Computed values

[PET-MAD-S 1.6 (machine-learned potential)] hcp copper, neutral H interstitial, 36-atom cell, from the pure elements: E_form = 0.39 eV
[PBE+D3(BJ)] Si3GeO8 (space group C2), neutral O-site vacancy (site 3 of 4), 48-atom cell, from the pure elements (remark: doubtful: it includes the strain energy of another functional's geometry): E_form = 5.05 eV
[r2SCAN] Mo3WS8 (space group P-6m2), neutral W-on-Mo antisite (site 1 of 2), 48-atom cell, from the pure elements (remark: doubtful: it includes the strain energy of another functional's geometry): E_form = 0.20 eV
[PBE] In8PAs7 (space group I-42m), neutral In-site vacancy (next to 3 As and 1 P), 32-atom cell, from the pure elements (remark: doubtful: it includes the strain energy of another functional's geometry): E_form = 2.86 eV
[PBEsol] MoW (space group Cmme), neutral Mo-site vacancy, under -1.6% of biaxial strain in the (001) plane ({110} on the underlying cubic axes), 36-atom cell, W-rich (remark: doubtful): E_form = 3.18 eV
[PBEsol] AlInAsP (space group Pmm2), neutral Al-on-As antisite, 32-atom cell, from the pure elements: E_form = 3.04 eV
[LDA] Al3Pt2 (space group P-3m1), neutral Pt-site vacancy, 45-atom cell, Al-rich (remark: doubtful: it includes the strain energy of another functional's geometry): E_form = 0.78 eV
[r2SCAN+D3(BJ)-ATM] Be4CdS3Se2 (space group R3m), neutral Se-on-S antisite (site 1 of 3), 40-atom cell, from the pure elements: E_form = 0.54 eV
[PET-MAD-S 1.6 (machine-learned potential)] tetragonal silicon(IV) sulfide (space group I-42d), neutral Si-on-S antisite, 24-atom cell, Si-rich: E_form = 2.69 eV
[r2SCAN] CuO (space group P42/mmc), neutral O interstitial, 32-atom cell, O-rich: E_form = 1.78 eV
[PET-OMat-S+D3(BJ) (machine-learned potential)] SnSi5C6 (space group P3m1), neutral Si-site vacancy (site 3 of 5), 48-atom cell, from the pure elements: E_form = 7.06 eV
[r2SCAN] SnSi7Ge8 (space group I-4m2), neutral H interstitial, 32-atom cell, from the pure elements: E_form = 1.59 eV
[optB88-vdW] SnSb2S2Te2 (space group R3m), neutral Sn-site vacancy, 28-atom cell, from the pure elements (remark: doubtful: it includes the strain energy of another functional's geometry): E_form = 2.03 eV
[LDA] SiGe (space group P3m1), neutral Si-site vacancy (next to 4 Si), 32-atom cell, Ge-rich (remark: doubtful: it includes the strain energy of another functional's geometry): E_form = 3.52 eV
[vdW-DF-C09] Ti2NbHfO8 (space group Cmm2), neutral Ti-site vacancy (site 2 of 2), 24-atom cell, from the pure elements (remark: doubtful: it includes the strain energy of another functional's geometry): E_form = 9.53 eV
[SCAN] MoPtSe3Te (space group P3m1), neutral Te-on-Pt antisite, 24-atom cell, from the pure elements (remark: doubtful: it includes the strain energy of another functional's geometry): E_form = 0.77 eV
[r2SCAN] Li2AgSn (space group Fm-3m), neutral Ag vacancy, 32-atom cell, from the pure elements: E_form = 0.56 eV
[PET-OMat-S (machine-learned potential)] Al2Ga3As4Sb (space group R3m), neutral Al-site vacancy (next to 4 As), 30-atom cell, from the pure elements: E_form = 3.46 eV
[PBE] Ni4CoSi10 (space group Immm), neutral Si-site vacancy (next to 1 Co and 3 Ni), 30-atom cell, from the pure elements: E_form = 1.25 eV
[PBE] Ru3Ta (space group Pm-3m), neutral O interstitial, 32-atom cell, Ta-rich (remark: doubtful: it includes the strain energy of another functional's geometry): E_form = -0.71 eV
[WC] Bi2Sb2Se3Te3, neutral Se-on-Sb antisite (3-fold site) in a sheet, 20-atom cell, from the pure elements (remark: doubtful: it includes the strain energy of another functional's geometry): E_form = 1.24 eV
[PET-MAD-S 1.6 (machine-learned potential)] Sn5Si7 (space group P1), neutral Si vacancy (site 5 of 7), 24-atom cell, Sn-rich: E_form = 2.56 eV
[PBEsol] rutile VO2 (space group P42/mnm), neutral V vacancy, 24-atom cell, V-rich: E_form = 4.75 eV
[MACE-MPA-0 (machine-learned potential)] SrCaPBr (space group P4/mmm), neutral Ca-on-Sr antisite, 32-atom cell, from the pure elements: E_form = 0.05 eV
[LDA] Sn2GeSe6 (space group C2/m), neutral F interstitial, 27-atom cell, from the pure elements (remark: doubtful: it includes the strain energy of another functional's geometry): E_form = -2.69 eV
[PET-OMAD-S+D3(BJ) (machine-learned potential)] InGaAlSb3 (space group P3m1), neutral In vacancy, 24-atom cell, from the pure elements: E_form = 1.75 eV
[PBEsol] VIr3 (space group Pm-3m), neutral H interstitial, 32-atom cell, V-rich: E_form = 0.44 eV
[PBEsol] GeSi5N8 (space group Pm), neutral N vacancy (site 8 of 8), 28-atom cell, from the pure elements (remark: doubtful: it includes the strain energy of another functional's geometry): E_form = 5.59 eV
[PBE+D3(BJ)] ZnMg4S5 (space group C2/m), neutral Mg-site vacancy (site 1 of 2), 30-atom cell, from the pure elements (remark: doubtful: it includes the strain energy of another functional's geometry): E_form = 5.56 eV
[RPBE] Li3TaO4 (trilithium tantalate) (space group Pmn2_1), neutral interstitial Ta, 32-atom cell, from the pure elements (remark: doubtful: it includes the strain energy of another functional's geometry): E_form = 6.70 eV
[TPSS] PbCl2-type barium dibromide, neutral Ba-site vacancy, 24-atom cell, Br-rich (remark: doubtful: it includes the strain energy of another functional's geometry): E_form = 0.71 eV
[AM05] Be2Cd2S3Te (space group P3m1), neutral Cd-on-Be antisite (site 1 of 2), 32-atom cell, from the pure elements (remark: doubtful: it includes the strain energy of another functional's geometry): E_form = -0.07 eV